zircon-type hafnium silicate, V(O)–V(Si) complex, charge -1, spin 1/2, about C1 symmetry, nucleus: O with 2 Hf at 1.92 to 1.99 Å, 2.58 Å from the atom with the most spin / DFT-HSE06 (remark: this charge is never the stable one) / principal component of A(¹⁷O) with the smallest absolute value: -6.19 MHz / ¹⁷O A-tensor eigenvalue of intermediate magnitude: -6.51 MHz / ¹⁷O HFC principal value Aii (greatest in magnitude): -18.2 MHz / A_iso^core(¹⁷O): 2.86 MHz